{"formula": "CsY2CuSe4", "sg": "Cmcm", "case": "(110)-oriented surface", "xc": "r2SCAN+rVV10", "surface energy per unit area [J/m2]": 0.6}
{"formula": "Ir3B", "sg": "P6_3/mmc", "case": "(10-12)-oriented surface", "xc": "r²SCAN", "surface energy per unit area [J/m2]": 2.3}
{"formula": "GeSi3As", "sg": "P-3m1", "xc": "r2SCAN+D4", "theoretical density [g/cm³]": 3.72, "decomposition energy (negative if stable) [meV per atom]": 76, "electronic density of states at the Fermi level N(E_F) [per eV per atom]": 0.14}
{"formula": "MnCo4Al5", "sg": "R-3m", "case": "(10-17)-oriented surface", "xc": "r²SCAN", "surface energy per unit area [J/m2]": 2.2}